First-principles data

Calculations on the reactant-side complex (gas-phase protolysis, Al(CH$_3$)$_2$Cl + H$_2$O$_2$ → Al(CH$_3$)(OOH)Cl + CH$_4$) (singlet) with r²SCAN-D4//ωB97X-D3(BJ) (remark: not checked against measurements) yield a relative enthalpy at 298 K (vs. separated reactants) of -87.7 kJ/mol. With r²SCAN+rVV10, we obtain for wurtzite-type GaN with magnesium substituted on 8.33% and hafnium on 8.33% of the cation sites ((0001) film at 0% biaxial strain, one quasi-random Ga40Mg4Hf4N48 cell, lowest unconstrained path found for polarization reversal in 48 formula units) (remark: not checked against measurements) a transition-state energy for polarization switching, relative to the initial polar state of 103.7 meV per formula unit. Calculations on TaAl$_3$ (tantalum trialuminide) (I4/mmm, No. 139) (D022 structure, in uniaxial strain normal to (100), lateral lattice held) with r²SCAN (remark: past the first instability in r2SCAN) yield a deformation energy ΔE at 18% strain in tension of 318.2 meV/atom, a deformation energy ΔE at 21% strain in tension of 408.6 meV/atom, a deformation energy ΔE at 24% strain in tension of 501.9 meV/atom, a deformation energy ΔE at 27% strain in tension of 595.8 meV/atom and a deformation energy ΔE at 30% strain in tension of 688.4 meV/atom. Calculations on the elementary step *CH$_2$CH → *C$_2$H$_2$ + *H on the Si/Ti-terminated (131) facet of TiSi$_2$ (C54 structure, a < b < c) with rev-vdW-DF2 (remark: this method missed its lab check) yield an activation energy from the adsorbed reactant of 0.69 eV. Calculations on the gas-phase reaction WOClI$_3$ + HI → WOI$_4$ + HCl with ωB97X-D3(BJ) yield a W–Cl bond distance (reacting bond, first reactant) of 2.28 Å, a Mayer bond order of the reacting W-Cl bond in the first reactant of 1.09, a first reactant's Hirshfeld charge on tungsten of 0.53 e, a R_H–I (reacting bond in reactant 2) of 1.61 Å and a Mayer bond order (MBO) of the reactive H–I bond in the second reactant of 0.99. Calculations on atomic Al adsorbed on Rh(211) precovered with 5.6 Al per nm² (1.78 nm² cell) with rev-vdW-DF2 (remark: this method missed its lab check on clean surfaces) yield a formation energy relative to Al(s) of -1.40 eV. With LAK on r²SCAN geometries, we obtain for an O atom (bonded to 1 In and 2 Ga; 2.75 Å from the defect) at an O vacancy holding one H (charge +1; as H on metal; the missing O was bonded to 3 Ga; nearest metals Ga at 1.7 Å, Ga at 1.9 Å, Ga at 2.2 Å, In at 3.2 Å and Ga at 3.7 Å) in amorphous In-Ga oxide (In:Ga = 1:2) (remark: such values missed their lab check; a learned potential made the glass; includes a lasting rearrangement of the glass) an oxygen-17 quadrupolar coupling C_Q of 4.75 MHz. Calculations on HfSi$_2$ (hafnium disilicide) (Cmcm, No. 63) (C49 structure, axes c < a < b, in tension along [001], other stresses relaxed) with r²SCAN yield a volume strain ε$_V$ in tension at ε = 1% of 0.4 %, a volume strain ε$_V$ in tension at ε = 2.5% of 1.2 %, a volume strain ε$_V$ in tension at ε = 5% of 2.4 %, a volume strain ε$_V$ in tension at ε = 7.5% of 3.4 % and a volume strain ε$_V$ in tension at ε = 10% of 4.5 %. With RPBE//r²SCAN+rVV10, we obtain for α-SiO$_2$(0001) (quartz, bare siloxane termination + 7.0 adsorbed HBr per nm²) (1.44 nm² cell) (remark: a rebuilt layer, which a real surface needn't reach) a vacuum potential energy step change from the unmodified surface, relative to the deep-slab potential of -0.49 eV. With optB88-vdW//rev-vdW-DF2, we obtain for the reaction Ru(CH2CHCHCH2)(PhEt)* → Ru(cyclo[C(CH2CH2)CHCHCHCHCH])(CH2CHCHCH2)* + H* on Ru(10-15) precovered with 5.9 NH per nm² (1.69 nm² cell, PhEt: ethylbenzene) (remark: the same calculation in rev-vdW-DF2 missed its lab check on clean surfaces' barriers; the barrier may be far too high, as the path may not begin at the reactant's lowest pose; the layer rearranges into a higher form than its reference, and a lower one may exist; the search may have missed a lower arrangement of the layer; it binds differently on the clean surface) a transition-state energy relative to that on the clean surface, both referenced to the gas phase of 1.72 eV. Calculations on interstitial Mn in amorphous HfSiO$_4$ (Fermi level at mid-gap) with r²SCAN+rVV10 on r²SCAN geometries (remark: not checked against measurements; a learned potential made the glass) yield a preferred charge state of 2 e. With r²SCAN on HSE06 geometries, we obtain for the complex formed by a Zn substitutional and a Co interstitial (Zn$_\text{Si}$–Co$_\text{i}$) in Si (silicon) (charge 0, spin 1/2, about Cs symmetry, nucleus: Si with 3 Si at 2.33 to 2.37 Å, 1 Zn at 2.44 Å and 1 Co at 2.64 Å, 2.64 Å from the atom with the most spin, mean of 2 alike) (remark: the ground state is unsure; may be spin-contaminated; the isotropic part lacks core polarization) an isotropic hyperfine interaction with the ²⁹Si nucleus of -32.0 MHz and a b(²⁹Si) (A∥ = a + 2b) of 2.95 MHz. Calculations on an O atom (bonded to 3 In; 1.62 Å from the defect) at interstitial H (charge -1; as a hydroxyl; nearest metals Zn at 2.5 Å, In at 2.7 Å, In at 2.9 Å, In at 2.9 Å and In at 3.1 Å) in amorphous In-Zn-O with In:Zn = 5:1 with r²SCAN (remark: not checked against measurements; a learned potential made the glass; it may ionize in a larger cell; metals trap two of the electrons, and in HSE06 such forms are almost never as stable as charge +1; includes a lasting rearrangement of the glass; without the cell's charged background, about 0.2 eV higher per unit of positive charge; with the core hole its sign may differ) yield an initial-state chemical shift of the O 1s binding energy from its mean in the defect-free film of -0.22 eV and an initial-state ΔBE(O 1s) vs. the same atom without the defect of 0.20 eV. Calculations on the reaction Sc* + 3 F* + 3 SiBr4(g) → Sc vacancy + ScBr3(g) + 3 SiFBr3(g) at a top Sc atom (originally bonded to 6 F) on six-coordinated surface site of ScF$_3$(100) (1.62 nm² cell) with HSE06-D3(BJ)//r²SCAN+rVV10 (remark: r2SCAN+rVV10 missed its lab check on which materials etch; includes a rearrangement of the surface; the vacancy's form may be peculiar to r2SCAN+rVV10) yield an overall energy of reaction per atom etched of 3.95 eV. With DD-PBE0 on HSE06 geometries, we obtain for substitutional Os on the Mg site (Os$_\text{Mg}$) in MgO (magnesia) (charge -1, spin 1/2, about D4h symmetry, nucleus: Mg with 6 O at 2.07 to 2.16 Å, 2.94 Å from the atom with the most spin, mean of 8 alike) a ²⁵Mg nuclear quadrupole coupling constant of 2.64 MHz and a ∫(ρ↑ − ρ↓) dV over the atom's Voronoi cell of 0.001 electrons. Calculations on a Ti(CH$_3$)Cl$_3$ adsorbate on Al-terminated Al$_3$Ti(110) bearing 17.1 H atoms nm⁻² (1.4 nm² cell) with optB88-vdW//rev-vdW-DF2 (remark: the same calculation in rev-vdW-DF2 missed its lab check on clean surfaces; the search may have missed a lower arrangement of the layer) yield an adsorption energy E$_{ads}$ (negative = bound) of -1.16 eV. With r²SCAN with HSE06 band edges + a hydrogenic model with r²SCAN's band mass, we obtain for a Li interstitial (Li$_\text{i}$) in Al$_3$InP$_4$ (P$\bar{4}$3m, No. 215) (an ordered alloy) (remark: a lower state may be missing; the host's gap may be too narrow) a donor level (+1/0) above E$_v$ of 2.32 eV and a donor level (+1/0) below E$_c$ of 0.08 eV. With LAK on r²SCAN geometries, we obtain for an O atom (bonded to 2 In and 3 Zn; 2.53 Å from the defect) at interstitial H (charge -1; as H on metal; nearest metals Zn at 1.6 Å, In at 1.9 Å, Zn at 2.1 Å, Zn at 2.6 Å and Zn at 3.2 Å) in amorphous In-Zn-O with In:Zn = 1:2 (remark: such values missed their lab check; a learned potential made the glass; usually not the lowest form at this charge) an oxygen-17 quadrupolar coupling C_Q of 1.11 MHz. With HSE06 on r²SCAN geometries, we obtain for an O atom (neighbours Zn at 1.93 Å (which has 4 O), Zn at 1.94 Å (3 O), Zn at 2.15 Å (4 O), In at 2.22 Å (5 O); 2.66 Å from the defect) at an O vacancy holding one H (charge +1; as H on metal; the missing O was bonded to 1 In and 3 Zn; nearest metals In at 1.8 Å, Zn at 2.1 Å, Zn at 2.3 Å, Zn at 3.1 Å and Zn at 3.3 Å) in amorphous In-Zn-O with In:Zn = 1:1 (remark: such values missed their lab check; a learned potential made the glass; includes a lasting rearrangement of the glass) an oxygen-17 quadrupolar coupling C_Q of -3.64 MHz and a η$_Q$ of 0.56. With r²SCAN+rVV10, we obtain for P42/nmc tetragonal ZrO$_2$, Be on 3.12% of cation sites, compensating O vacancies on 1.56% of O sites (clamped to the polar phase's (111) plane at +2% biaxial strain, in its own lowest orientation, one quasi-random Zr31BeO63 cell) (remark: this method missed its lab check; the tetragonal cell is distorted, and is tetragonal only on average) a ΔE relative to the polar Pca2_1 film of -14.5 meV per formula unit. With r²SCAN ΔSCF, we obtain for an In atom (with a share of the trapped electrons; neighbours O at 2.14, 2.26, 2.31 and 2.35 Å; nearest metal In at 3.37 Å; 4.13 Å from the defect) at interstitial H (charge -1; as a hydroxyl; nearest metals Zn at 2.3 Å, In at 2.6 Å, In at 2.6 Å, Zn at 2.9 Å and In at 3.0 Å) in amorphous In-Ga-Zn oxide (In:Ga:Zn = 4:1:1) (remark: not checked against measurements; a learned potential made the glass; it may ionize in a larger cell; metals trap two of the electrons, and in HSE06 such forms are almost never as stable as charge +1; without the cell's charged background, about 0.2 eV higher per unit of positive charge) an In 3d BE shift vs. mean In BE of the defect-free film of -0.92 eV. Calculations on substitutional Ge on the W site (Ge$_\text{W}$) in WSi$_2$ (tungsten disilicide) (I4/mmm, No. 139) with optB86b-vdW on r²SCAN geometries (remark: not checked against measurements; may not be converged with the cell's size) yield a dissolution energy of Ge with elemental bulk Ge and W as reference states of 5.14 eV. With r²SCAN on r²SCAN+rVV10 geometries, we obtain for a surface Zr atom (bonded to 6 O, and to C of the adsorbate; 1.2 Å below the adsorbate-free surface's top heavy atom) beside intact adsorbed 1,3-dimethylimidazol-2-ylidene on surface-hydroxylated m-ZrO$_2$($\bar{1}$11) (4.5 OH_br/nm²) (coverage 0.75 per nm²) (remark: a bond of the surface opens) a Bader atomic charge q(Zr) in the electronic ground state of 2.65 e and a Bader atomic charge q(Zr) in the core-hole final state, hole charge counted of 2.66 e. With r²SCAN, we obtain for substitutional Sn on the Zn site (Sn$_\text{Zn}$) in ZnTe (zinc telluride) (neutral, Sn relaxed off the site, like an interstitial beside a vacancy) an off-center displacement of Sn of 1.74 Å.